Simulation summary

r2SCAN+U run on BiNiO3 (space group R3) finished: compression modulus = 137 GPa
phonons alone in r2SCAN, at 300 K run on Ti7NbN8 (space group Fm-3m, No. 225) finished: electron mean free path λ at 300 K (r2SCAN) = 2.6 nm
r2SCAN run on Sr2Sn (space group Pnma, No. 62), temperature: 300 finished: r2SCAN Boltzmann-transport lattice thermal conductivity κl along the best-conducting direction at 300 K = 1.08 W/m·K, κL (avg., isotopically pure, 300 K, r2SCAN-BTE) = 1.06 W/m·K, Γ_4ph/Γ_total of heat-carrying phonons at 300 K (r2SCAN, BTE) = 8.9 %, phonon MFP at 50% of cumulative κL at 300 K from the Boltzmann transport equation with r2SCAN = 11.5 nm, lattice thermal conductivity κa at 300 K from r2SCAN BTE calculations = 1.01 W/m·K, BTE-calculated b-direction phonon thermal conductivity κph at 300 K in r2SCAN = 1.08 W/m·K
r2SCAN+U run on Tl4TiSnO6 (space group P21/m, No. 11) finished: atomic volume = 20 A^3/atom
r2SCAN run on Rh3B2 (space group R-3c, No. 167), spin-orbit: if heavy finished: line resistivity at 8 nm linewidth and 300 K (square cross-section, r2SCAN with any spin-orbit coupling correction) = 26.3 micro-ohm cm
r2SCAN+rVV10 run on TiOSe(110) surface (space group I4/m, No. 87) finished: WF = 5.7 eV
strained cells' stresses (r2SCAN+rVV10) run on GaPSe4 (space group P-42c) finished: longitudinal elastic constant supplied to AMSET = 35 GPa
r2SCAN run on NaSi2 (space group P-3m1, No. 164) finished: atomic volume = 22 A^3/atom